Simulation summary

Q: What does transition-state theory on r2SCAN+rVV10 give for the reaction O-H* + InCp → O-In* + CpH (InCp = (cyclopentadienyl)indium) on OH-terminated amorphous SiO2 (4.1 OH nm⁻²) (A = 1.45 nm², P = 10 Pa) (remark: not checked against measurements; one patch of a glass that a learned potential made; the slab has a lower form)?
A: The Arrhenius activation energy for desorption of the gaseous product at 250 °C is 0.53 eV, the log10(A_des / s⁻¹) for the gaseous product at 250 °C is 15.8 and the 250 °C desorption rate constant of the gaseous product, as log10(k/s⁻¹) is 10.7.